| Compound | Space group | Case | Functional | Result |
|---|---|---|---|---|
| TiCoCuAl intermetallic | P4mm, #99 | - | DFT (PBEsol) | resistivity–mean free path product in the basal plane 9.575 10⁻¹⁶ Ω m²; product of resistivity and electron mean free path along the c direction 15.29 10⁻¹⁶ Ω m² |
| breithauptite (NiSb) | P63/mmc, #194 | - | DFT (PBE) | resistivity–mean free path product in the basal plane 9.598 10⁻¹⁶ Ω m²; product of resistivity and electron mean free path along the c direction 10.47 10⁻¹⁶ Ω m² |
| PtPd | R-3m | on the lattice of CoPd | DFT (PBE) | resistivity–mean free path product in the basal plane 3.902 10⁻¹⁶ Ω m²; product of resistivity and electron mean free path along the c direction 3.769 10⁻¹⁶ Ω m² |
| hexagonal TaB2 | - | under an applied pressure of 4 GPa | DFT (PBE) | resistivity–mean free path product in the basal plane 5.876 10⁻¹⁶ Ω m²; product of resistivity and electron mean free path along the c direction 5.606 10⁻¹⁶ Ω m² |
| PtPb intermetallic | P63/mmc, #194 | - | DFT (PBEsol) | resistivity–mean free path product in the basal plane 8.518 10⁻¹⁶ Ω m²; product of resistivity and electron mean free path along the c direction 14.74 10⁻¹⁶ Ω m² |
| hafnium titanium germanide (HfTiGe2) | R-3m, #166 | - | DFT (PBE) | resistivity–mean free path product in the basal plane 41.27 10⁻¹⁶ Ω m²; product of resistivity and electron mean free path along the c direction 32.31 10⁻¹⁶ Ω m² |
| vanadium niobium carbide (VNbC2) | P-6m2, #187 | - | DFT (PBE) | resistivity–mean free path product in the basal plane 10.87 10⁻¹⁶ Ω m²; product of resistivity and electron mean free path along the c direction 5.791 10⁻¹⁶ Ω m² |
| ZrVC2 | R-3m | - | DFT (PBEsol) | resistivity–mean free path product in the basal plane 13.18 10⁻¹⁶ Ω m²; product of resistivity and electron mean free path along the c direction 8.774 10⁻¹⁶ Ω m² |
| 3R-TaS2 | - | initial space group R3m, form 1 | PBE+D3(BJ) | resistivity–mean free path product in the basal plane 10.96 10⁻¹⁶ Ω m²; product of resistivity and electron mean free path along the c direction 345.6 10⁻¹⁶ Ω m²; energy relative to the 2H phase 3.80 meV/atom |
| HfTiCN | P3m1, #156 | - | DFT (PBE) | resistivity–mean free path product in the basal plane 19.52 10⁻¹⁶ Ω m²; product of resistivity and electron mean free path along the c direction 7.577 10⁻¹⁶ Ω m² |
| RuMo intermetallic | P-6m2, #187 | - | DFT-LDA | resistivity–mean free path product in the basal plane 5.327 10⁻¹⁶ Ω m²; product of resistivity and electron mean free path along the c direction 7.120 10⁻¹⁶ Ω m² |
| Zr2Zn intermetallic | I4/mmm, #139 | - | DFT (PBEsol) | resistivity–mean free path product in the basal plane 8.728 10⁻¹⁶ Ω m²; product of resistivity and electron mean free path along the c direction 11.75 10⁻¹⁶ Ω m² |